| crystal | system | theory | remark | result |
|---|---|---|---|---|
| o-Hf0.5Zr0.5O2(100) on a-SiO2 | Zr atom (bonded to 1 H at 2.04 Å and 6 O at 2.05 to 2.28 Å; bonded to the added H; 1.4 Å into the orthorhombic Hf0.5Zr0.5O2 from the interface) at an O vacancy with added 2 H (charge 0; 0.3 Å into the amorphous SiO2 from the interface) in a stack | r2SCAN ΔSCF on HSE06 geometries | atoms' shifts narrowly missed their lab check; one small model of the interface; the alloy is an ordered stand-in; atoms move off their sites | core-level Zr 3d binding-energy shift (relative to the mean line inside the orthorhombic Hf0.5Zr0.5O2 without the defect) 0.16 eV |
| monoclinic O2Zr | V_O-Ta_Zr associate, charge +1, on the O site with 4 Zr at 2.15 to 2.27 Å, atom: Zr with 6 O at 2.05 to 2.25 Å, 2.2 Å from the defect | PBEsol ΔSCF on r2SCAN geometries | such values missed their lab check, which had only other elements | core-level Zr 3d binding-energy shift (relative to the perfect crystal) -0.57 eV |